r²SCAN run on tetragonal SrAg2Al2 in P4/nmm finished: Bader volume averaged over Sr sites = 19.5 Å^3, Bader volume averaged over Ag sites = 29.7 Å^3, Bader volume averaged over Al sites = 15.5 Å^3
r²SCAN run on monoclinic YMn2BC in Cm finished: Bader volume averaged over Y sites = 12.9 Å^3, Bader volume averaged over Mn sites = 11.4 Å^3, Bader volume averaged over B sites = 12.6 Å^3, Bader volume averaged over C sites = 13.1 Å^3